First-principles data

Ag2ZnF8 (#14)
functional: DFT-r2SCAN
average on-site force constant of Ag: 464 N/m
average on-site force constant of Zn: 166 N/m
average on-site force constant of F: 129 N/m